Simulation summary

With PBEsol on rescaled r2SCAN geometries, we obtain for O_i in Ta2C [#164] (other low-energy O position, 6 Ta + 2 C coordination, distance to nearest ideal Ta site 2.17 Å) (remark: not checked against measurements) a relative energy (above r2SCAN's most stable site, which has O next to 4 Ta; without zero-point energy) of -0.18 eV.
Calculations on C_i in WSi2 [#139] (other low-energy C position, 2 W + 4 Si coordination, distance to nearest ideal W site 1.61 Å) with RPBE on rescaled r2SCAN geometries (remark: not checked against measurements) yield a relative energy (above r2SCAN's most stable site, which has C next to 3 Si and 2 W; without zero-point energy) of 0.05 eV.
Calculations on C_i in RuO2 [#136] (secondary low-energy site, 3-fold O coordination of C, distorted Ru sublattice, 1.12 Å off the nearest ideal Ru site) with r2SCAN+rVV10 on rescaled r2SCAN geometries (remark: not checked against measurements; run without spin, though r2SCAN would give the crystal moments) yield a relative energy (above r2SCAN's most stable site, which has C next to 4 O; without zero-point energy) of -0.01 eV.